compound & symmetry & method & result \\
\hline
orthorhombic Au1 Cd1 Eu1 & Pnma & DFT (r2SCAN) & Eu 5d orbital occupancy per atom 1.9; EF-referenced center of mass of the occupied Eu 5d partial DOS -2.66 eV; Eu 4f orbital occupancy per atom 6.9; EF-referenced center of mass of the occupied Eu 4f partial DOS -0.39 eV; Au 5d orbital occupancy per atom 9.7; EF-referenced center of mass of the occupied Au 5d partial DOS -4.80 eV \\
hexagonal Ge1 Nb3 Si2 Ti3 & P-62m & DFT (r2SCAN) & Ti 3d orbital occupancy per atom 2.9; EF-referenced center of mass of the occupied Ti 3d partial DOS -2.10 eV; Nb 4d orbital occupancy per atom 4.4; EF-referenced center of mass of the occupied Nb 4d partial DOS -2.34 eV; Ge 4s orbital occupancy per atom 1.3; EF-referenced center of mass of the occupied Ge 4s partial DOS -9.72 eV \\
Sr3NbO6 & P21/c & DFT (r2SCAN) & Nb 4d orbital occupancy per atom 2.5; EF-referenced center of mass of the occupied Nb 4d partial DOS -3.04 eV; O 2p orbital occupancy per atom 5.1; EF-referenced center of mass of the occupied O 2p partial DOS -1.50 eV \\
monoclinic As6 Ce2 Sr3 Zr1 & C2/m & r²SCAN+rVV10 & Ce 5d orbital occupancy per atom 2.3; Ce 4f orbital occupancy per atom 1.0; occupied Ce 4f band centre relative to the VBM -0.62 eV; Zr 4d orbital occupancy per atom 2.7; As 4s orbital occupancy per atom 1.6; occupied As 4s band centre relative to the VBM -9.59 eV \\
tetragonal Ga1 Hf1 Pd6 & P4/mmm & DFT (r2SCAN) & Hf 5d orbital occupancy per atom 2.7; EF-referenced center of mass of the occupied Hf 5d partial DOS -3.13 eV; Pd 4d orbital occupancy per atom 9.3; EF-referenced center of mass of the occupied Pd 4d partial DOS -2.88 eV; Ga 4s orbital occupancy per atom 1.3; EF-referenced center of mass of the occupied Ga 4s partial DOS -6.20 eV \\
La7CoAu2 & C2/c & DFT (r2SCAN) & La 5d orbital occupancy per atom 2.4; EF-referenced center of mass of the occupied La 5d partial DOS -1.29 eV; La 4f orbital occupancy per atom 0.2; EF-referenced center of mass of the occupied La 4f partial DOS -1.13 eV; Co 3d orbital occupancy per atom 7.9; EF-referenced center of mass of the occupied Co 3d partial DOS -1.74 eV \\
Zr10Al3Sb3 & P-62m & DFT (r2SCAN) & Sb 5p orbital occupancy per atom 3.5; EF-referenced center of mass of the occupied Sb 5p partial DOS -3.73 eV \\
tetragonal Nb4 Rh1 Ta5 & P4/mmm & DFT (r2SCAN) & Ta 5d orbital occupancy per atom 3.9; EF-referenced center of mass of the occupied Ta 5d partial DOS -1.91 eV; Nb 4d orbital occupancy per atom 4.3; EF-referenced center of mass of the occupied Nb 4d partial DOS -1.77 eV; Rh 4d orbital occupancy per atom 8.2; EF-referenced center of mass of the occupied Rh 4d partial DOS -3.40 eV \\
PtTe2Br & C2/m & r²SCAN+rVV10 & Br 4p orbital occupancy per atom 5.4; EF-referenced center of mass of the occupied Br 4p partial DOS -2.17 eV \\
tetragonal Al1 Ca1 In5 & P4/mmm & DFT (r2SCAN) & In 5s orbital occupancy per atom 1.3; EF-referenced center of mass of the occupied In 5s partial DOS -5.02 eV; In 5p orbital occupancy per atom 2.0; EF-referenced center of mass of the occupied In 5p partial DOS -3.08 eV; Al 3p orbital occupancy per atom 2.2; EF-referenced center of mass of the occupied Al 3p partial DOS -4.18 eV \\
monoclinic Cl6 Fe2 K1 Na1 & C2/c & r²SCAN+U+rVV10 & K 3p orbital occupancy per atom 6.0; occupied K 3p band centre relative to the VBM -12.21 eV; Fe 3d orbital occupancy per atom 6.2; occupied Fe 3d band centre relative to the VBM -3.51 eV; Cl 3p orbital occupancy per atom 5.7; occupied Cl 3p band centre relative to the VBM -2.45 eV \\
cubic Ba2 O6 Sb1 Tb1 & Fm-3m & DFT (r2SCAN) & Sb 5p orbital occupancy per atom 1.1; occupied Sb 5p band centre relative to the VBM -3.98 eV; O 2p orbital occupancy per atom 5.1; occupied O 2p band centre relative to the VBM -1.64 eV \\
YTeO4F & C2/m & DFT (r2SCAN) & Y 4d orbital occupancy per atom 1.0; occupied Y 4d band centre relative to the VBM -2.44 eV; Te 5s orbital occupancy per atom 0.6; occupied Te 5s band centre relative to the VBM -7.92 eV; Te 5p orbital occupancy per atom 1.3; occupied Te 5p band centre relative to the VBM -3.93 eV \\
Ba2IrBiN & P4/mmm & r²SCAN+rVV10 & Ba 5p orbital occupancy per atom 6.0; EF-referenced center of mass of the occupied Ba 5p partial DOS -13.65 eV; Ir 5d orbital occupancy per atom 7.6; EF-referenced center of mass of the occupied Ir 5d partial DOS -2.43 eV; Bi 6s orbital occupancy per atom 1.8; EF-referenced center of mass of the occupied Bi 6s partial DOS -10.16 eV \\
cubic Ag3 F24 Sb4 & I-43d & DFT (r2SCAN) & Ag 4d orbital occupancy per atom 9.6; EF-referenced center of mass of the occupied Ag 4d partial DOS -1.14 eV; Sb 5s orbital occupancy per atom 0.6; EF-referenced center of mass of the occupied Sb 5s partial DOS -9.03 eV; Sb 5p orbital occupancy per atom 0.8; EF-referenced center of mass of the occupied Sb 5p partial DOS -5.79 eV \\
orthorhombic La2 Pt8 Sn1 & Amm2 & DFT (r2SCAN) & La 5d orbital occupancy per atom 1.9; EF-referenced center of mass of the occupied La 5d partial DOS -3.20 eV; La 4f orbital occupancy per atom 0.2; EF-referenced center of mass of the occupied La 4f partial DOS -2.20 eV; Pt 5d orbital occupancy per atom 9.0; EF-referenced center of mass of the occupied Pt 5d partial DOS -3.25 eV \\
orthorhombic Ba1 Bi2 Pd1 & Cmmm & r²SCAN+rVV10 & Bi 6p orbital occupancy per atom 3.7; EF-referenced center of mass of the occupied Bi 6p partial DOS -2.94 eV \\
HoTl & Pm-3m & DFT (r2SCAN) & Ho 5d orbital occupancy per atom 2.1; EF-referenced center of mass of the occupied Ho 5d partial DOS -2.22 eV; Tl 6s orbital occupancy per atom 1.3; EF-referenced center of mass of the occupied Tl 6s partial DOS -7.13 eV; Tl 6p orbital occupancy per atom 2.2; EF-referenced center of mass of the occupied Tl 6p partial DOS -2.23 eV \\
monoclinic Cs3 Np1 Pb2 S6 & C2/m & r²SCAN+rVV10 & Cs 5p orbital occupancy per atom 6.0; occupied Cs 5p band centre relative to the VBM -8.47 eV; Pb 6s orbital occupancy per atom 1.9; occupied Pb 6s band centre relative to the VBM -6.54 eV; Pb 6p orbital occupancy per atom 1.5; Np 6d orbital occupancy per atom 2.5 \\
monoclinic Al1 Ir2 O12 Sr6 & C2/m & DFT (r2SCAN) & Al 3p orbital occupancy per atom 0.6; EF-referenced center of mass of the occupied Al 3p partial DOS -5.24 eV; Ir 5d orbital occupancy per atom 6.5; EF-referenced center of mass of the occupied Ir 5d partial DOS -4.50 eV; O 2p orbital occupancy per atom 5.2; EF-referenced center of mass of the occupied O 2p partial DOS -3.64 eV \\
cubic H3 Pd1 Sr1 & Pm-3m & DFT (r2SCAN) & Pd 4d orbital occupancy per atom 9.4; EF-referenced center of mass of the occupied Pd 4d partial DOS -3.79 eV; H 1s orbital occupancy per atom 1.4; EF-referenced center of mass of the occupied H 1s partial DOS -5.66 eV \\
rhombohedral Cd2 Mn1 O6 Pu1 & R-3 & r²SCAN+U & Cd 4d orbital occupancy per atom 9.9; occupied Cd 4d band centre relative to the VBM -7.52 eV; Mn 3d orbital occupancy per atom 4.7; occupied Mn 3d band centre relative to the VBM -4.48 eV; Pu 6d orbital occupancy per atom 1.6; occupied Pu 6d band centre relative to the VBM -4.00 eV \\
tetragonal Ag1 Ge2 La1 Mn1 & I-4m2 & DFT (r2SCAN) & La 5d orbital occupancy per atom 2.2; EF-referenced center of mass of the occupied La 5d partial DOS -2.66 eV; La 4f orbital occupancy per atom 0.2; EF-referenced center of mass of the occupied La 4f partial DOS -1.79 eV; Mn 3d orbital occupancy per atom 5.5; EF-referenced center of mass of the occupied Mn 3d partial DOS -3.40 eV \\
cubic Ge1 Li1 Os1 V1 & F-43m & DFT (r2SCAN) & V 3d orbital occupancy per atom 3.9; occupied V 3d band centre relative to the VBM -1.84 eV; Os 5d orbital occupancy per atom 7.2; occupied Os 5d band centre relative to the VBM -2.86 eV; Ge 4s orbital occupancy per atom 1.3; occupied Ge 4s band centre relative to the VBM -9.72 eV \\